Calculated properties

TaN [P6̄m2], interstitial oxygen (Oᵢ) diffusion, along the slowest direction, in the (001) plane; r2SCAN + harmonic transition-state theory (remark: not checked against measurements; a lower path may have been missed; most of the impurity would be trapped at vacancies, so a measured diffusivity would be lower); log₁₀ D (D in m²/s) at 100 °C: -73.3; log₁₀ D (D in m²/s) at 400 °C: -43.1; log₁₀ D (D in m²/s) at 800 °C: -29.1; diffusion activation energy Q (from the slope of the Arrhenius plot at 400 °C): 5.02 eV; log10 of the diffusion pre-exponential factor D0 (m²/s) at 400 °C: -5.6